Computed values

* IrTa (Pmma): TASK (remark: not checked against measurements; the lattice has imaginary phonons at 295 K in one or more functionals) a-axis ρ₀λ figure of merit in the constant-mean-free-path approximation 12.2 ×10⁻¹⁶ Ω m², (ρ₀λ)_b, constant mean free path 6.59 ×10⁻¹⁶ Ω m², c-axis ρ₀λ figure of merit in the constant-mean-free-path approximation 9.99 ×10⁻¹⁶ Ω m², directionally averaged resistivity–mean free path product, constant-λ approximation 8.98 ×10⁻¹⁶ Ω m²
* Co2PdTa4Se12 (C2/m), r2SCAN structure, axes b < a < c: r²SCAN + spin-orbit coupling (remark: without dispersion, so weakly bound layers or chains may lie too far apart; its Fermi surface is small, so slight doping could change this greatly) ρλ product (constant mean free path, from the direction-averaged conductivity) 187 ×10⁻¹⁶ Ω m²